{"formula": "CoAl", "sg": "Pm-3m", "case": "under a constant hydrostatic pressure of 4 GPa, in tension along [100], other stresses relaxed, stress and strain counted from the hydrostatic state", "xc": "r2SCAN", "remark": "run without spin, though a magnetic state lies lower at the highest stress; past the first instability in r2SCAN", "enthalpy change ΔH at a tensile strain of 27.5% [meV/atom]": 301.5, "enthalpy change ΔH at a tensile strain of 30% [meV/atom]": 341.3, "enthalpy change ΔH at a tensile strain of 32.5% [meV/atom]": 383.9, "enthalpy change ΔH at a tensile strain of 35% [meV/atom]": 430.0, "enthalpy change ΔH at a tensile strain of 37.5% [meV/atom]": 479.7, "enthalpy change ΔH at a tensile strain of 40% [meV/atom]": 533.1}
{"formula": "indium arsenide", "sg": "F4̄3m, cubic", "case": "(111)[112̄] shear at a constant hydrostatic pressure of 4 GPa, other stress components relaxed, stress and strain relative to the hydrostatic state", "xc": "r2SCAN", "enthalpy per atom relative to the unsheared state at a shear strain of 21% [meV/atom]": 60.3, "enthalpy per atom relative to the unsheared state at a shear strain of 24.5% [meV/atom]": 77.7, "enthalpy per atom relative to the unsheared state at a shear strain of 28% [meV/atom]": 96.0, "enthalpy per atom relative to the unsheared state at a shear strain of 31.5% [meV/atom]": 114.7, "enthalpy per atom relative to the unsheared state at a shear strain of 35% [meV/atom]": 133.4, "enthalpy per atom relative to the unsheared state at a shear strain of 38.5% [meV/atom]": 151.3}